{"compound": "PdPtBr4", "space_group": "P-4n2", "system": "non-spin-polarized", "method": "r2SCAN+rVV10", "theoretical band gap [eV]": 0.71}